At the SevenNet-0 (machine-learned potential) level, Cs₂AuP (cesium gold phosphide) (Cmcm, no. 63) (remark: doubtful: it relaxed to a cell whose proportions differ from the given one's by over 8%) shows a formation energy of -0.5 eV per atom.
According to GGA-PBEsol, In₃Ga₂As₅ (indium gallium arsenide) (P4/mmm, no. 123) (on the lattice of In3Ga2Sb5) has a mean distance to the nearest neighbour of 2.810 Å and a mean distance from the As site to its first shell of neighbours of 3.345 Å.
According to GGA-PBEsol, Rh₃Ag₂ intermetallic (R3̄m, no. 166) (on the lattice of Rh3Pd2) has a theoretical band gap of 0.0 eV.
At the LDA level, Cd1 Hg1 Si2 Te8 Tl4 (P4̄2m, no. 111) shows an electron effective mass of 0.16 electron masses.